DFT results

substitutional Ru on Co sites at the CoSi(001)/TiN(111) interface (B20 CoSi, Ti-terminated TiN), one impurity atom per 1.15 nm², near-coincidence match of 6:15 surface cells, in-plane rotation 0°, misfit accommodated by straining TiN 1.5% and -2.4% | r²SCAN (remark: not checked against measurements; an idealized interface, with no sites tried inside the TiN; r2SCAN probably overstates its magnetism; the host has moments that may be an artifact; the interface was relaxed in a higher electronic state; the conductor would break within itself first) | impurity segregation energy to the cleaved TiN face from substitutional solution in bulk CoSi (negative favours segregation): 1.45 eV